Calculated properties

With r2SCAN+rVV10, we obtain for the Ru adatom on pseudomorphic 2 ML Ag/Mo(110) (remark: the added element's arrangement is assumed) an energy change on exchange with a surface atom of -0.943 eV.

Calculations on the ligand transfer F* + Si(CH3)4 → CH3* + SiF(CH3)3, which hands CH3 to a top Al atom (originally bonded to 3 O and 3 F) on fluorinated α-Al2O3(0001), with 15.3 F per nm² (1.37 nm² cell) with RPBE//r2SCAN+rVV10 (remark: not checked against measurements; a surface atom is also pulled from its site) yield a reaction energy (from the separated reactants to the adsorbed products, before desorption) of 1.70 eV.